{"compound": "hexagonal TlAgTe", "space_group": "P6₃/mmc", "method": "r²SCAN+rVV10", "incompressibility [GPa]": 36}
{"compound": "monoclinic CuU₃N₆", "space_group": "P2₁/m", "method": "DFT (r2SCAN)", "formation enthalpy [eV/atom]": -1.2}
{"compound": "monoclinic Mn₃FeBeB₃", "space_group": "Pm", "method": "DFT (r2SCAN)", "net magnetization [μB/atom]": 1.1}
{"compound": "C15 LaPt₂", "space_group": "Fd3̄m", "method": "DFT-PBE", "shear modulus [GPa]": 60, "Young's modulus of elasticity [GPa]": 158}
{"compound": "tetragonal Fe₂CoNi", "space_group": "I4/mmm", "method": "DFT-PBE", "volume per atom [Å^3/atom]": 11}
{"compound": "cubic Ba₂ScPaO₆", "space_group": "Fm3̄m", "method": "hybrid DFT (HSE06)", "calculated smallest direct band-gap energy Eg,dir [eV]": 5.45}
{"compound": "hexagonal LaAuSn", "space_group": "P6̄m2", "system": "without spin polarization", "method": "DFT (r2SCAN)", "crystallographic density Dx [g/cm³]": 9.40, "E_coh [eV/atom]": 4.44, "density of states at the Fermi level [per eV per atom]": 0.738}
{"compound": "V3PN", "space_group": "Cmcm", "method": "DFT-PBE", "crystallographic density Dx [g/cm³]": 5.90, "E_compound − E_competing phases [meV per atom]": 5, "E_coh [eV/atom]": 5.94, "density of states at the Fermi level [per eV per atom]": 0.78}